Calculated properties

Compound	Theory	Remark	Log10 of the desorption rate constant in s⁻¹ (200 °C)	Log10 of the desorption rate constant in s⁻¹ (300 °C)	Log10 of the desorption rate constant in s⁻¹ (400 °C)
Al(N(CH3)2)2I on Al/Sc-terminated Al3Sc(111)	detailed balance with unit sticking on r²SCAN+rVV10//rev-vdW-DF2	the same calculation in rev-vdW-DF2 missed its lab check on binding energies; some starts fell apart, so it may be short-lived	-3.9	0.3	3.1
Rh(EtCp)(CO)2 adsorbed on Rh(111)	detailed balance with unit sticking on optB88-vdW//rev-vdW-DF2	the same calculation in rev-vdW-DF2 missed its lab check on binding energies	-17.1	-10.9	-6.6
CH2CO surface species on a CoSi2(111) slab with silicon termination	detailed balance with unit sticking on r²SCAN+rVV10//rev-vdW-DF2	the same calculation in rev-vdW-DF2 missed its lab check on binding energies	-2.5	1.1	3.6
CH3CH2CH2CH3 adsorbed on Si-terminated hexagonal MoSi2(10-11)	detailed balance with unit sticking on rev-vdW-DF2	this method missed its lab check on binding energies	11.4	12.0	12.3
Al(CH2CHCH2)(N(CH3)2)2 adsorbed on the (110) surface of CoAl terminated by both Al and Co	detailed balance with unit sticking on RPBE//rev-vdW-DF2	the same calculation in rev-vdW-DF2 missed its lab check on binding energies; the program warned about an electronic state	10.2	12.3	13.8
NH3 adsorbed on Al-terminated Al3Ta(110)	detailed balance with unit sticking on RPBE//rev-vdW-DF2	the same calculation in rev-vdW-DF2 missed its lab check on binding energies	10.1	10.8	11.4
NH3/Cu(111)	detailed balance with unit sticking on RPBE//rev-vdW-DF2	the same calculation in rev-vdW-DF2 missed its lab check on binding energies	13.5	13.7	13.8
cyclic adsorbate cyclo[C(CHCH2)CHCHCHCHCH] on a Ru(0001) slab	detailed balance with unit sticking on rev-vdW-DF2	this method missed its lab check on binding energies	-20.7	-13.7	-8.8
AlH3(N(CH3)3) adsorbed on Al-terminated θ-CuAl2(001)	detailed balance with unit sticking on rev-vdW-DF2	this method missed its lab check on binding energies	-0.1	3.0	5.1
MoOF adsorbed on Mo(321)	detailed balance with unit sticking on optB88-vdW//rev-vdW-DF2	the same calculation in rev-vdW-DF2 missed its lab check on binding energies	-47.9	-36.3	-28.2
CO2 adsorbed at the Al-terminated γ-TiAl(110) surface	detailed balance with unit sticking on rev-vdW-DF2	this method missed its lab check on binding energies	3.9	6.1	7.6
SiCl3N(CH3)2 adsorbed on Ni-terminated δ-Ni2Si(100) (axes b < a < c)	detailed balance with unit sticking on optB88-vdW//rev-vdW-DF2	the same calculation in rev-vdW-DF2 missed its lab check on binding energies	3.6	6.2	8.0
CH3CH2CH2CH3* on Si-terminated t-WSi2(112)	detailed balance with unit sticking on r²SCAN+rVV10//rev-vdW-DF2	the same calculation in rev-vdW-DF2 missed its lab check on binding energies	11.6	12.1	12.5
CH3/Ir(211)	detailed balance with unit sticking on RPBE//rev-vdW-DF2	the same calculation in rev-vdW-DF2 missed its lab check on binding energies	-5.9	-2.0	0.7
SiCl3N(CH3)2 adsorbed on Sc/Si-terminated ScSi(010) (axes c < a < b)	detailed balance with unit sticking on r²SCAN+rVV10//rev-vdW-DF2	the same calculation in rev-vdW-DF2 missed its lab check on binding energies; some starts fell apart, so it may be short-lived	7.0	8.7	9.8
SiH2F2(ads) on the mixed Si–Ti termination of C54-TiSi2(131) (unit cell edges a < b < c)	detailed balance with unit sticking on optB88-vdW//rev-vdW-DF2	the same calculation in rev-vdW-DF2 missed its lab check on binding energies; some starts fell apart, so it may be short-lived	4.6	6.7	8.1
AlCl adsorbed on the Al/Ni termination of NiAl(110)	detailed balance with unit sticking on r²SCAN+rVV10//rev-vdW-DF2	the same calculation in rev-vdW-DF2 missed its lab check on binding energies	-14.1	-8.9	-5.3
CH2NH/W(110)	detailed balance with unit sticking on optB88-vdW//rev-vdW-DF2	the same calculation in rev-vdW-DF2 missed its lab check on binding energies	-10.6	-5.7	-2.3
SiH3N(CH3)2 surface species on a Mo3Si(110) slab with silicon termination	detailed balance with unit sticking on r²SCAN+rVV10//rev-vdW-DF2	the same calculation in rev-vdW-DF2 missed its lab check on binding energies	-6.5	-2.0	1.1
CH2CHCCH adsorbed on the Al/Ir termination of IrAl(110)	detailed balance with unit sticking on RPBE//rev-vdW-DF2	the same calculation in rev-vdW-DF2 missed its lab check on binding energies	1.1	4.3	6.5
Al(EtCp) adsorbed on Al-terminated RuAl(100)	detailed balance with unit sticking on optB88-vdW//rev-vdW-DF2	the same calculation in rev-vdW-DF2 missed its lab check on binding energies	7.6	9.3	10.5
CH2NH adsorbed on Si-terminated ZrSi2(021) (axes c < a < b)	detailed balance with unit sticking on rev-vdW-DF2	this method missed its lab check on binding energies	-2.0	1.5	3.9
AlH3 adsorbed on Co(0001)	detailed balance with unit sticking on rev-vdW-DF2	this method missed its lab check on binding energies; some starts fell apart, so it may be short-lived	-9.2	-4.8	-1.7
adsorbed CH4 on the Ru/Si-terminated (110) surface of CsCl-type RuSi	detailed balance with unit sticking on r²SCAN+rVV10//rev-vdW-DF2	the same calculation in rev-vdW-DF2 missed its lab check on binding energies	11.2	11.3	11.3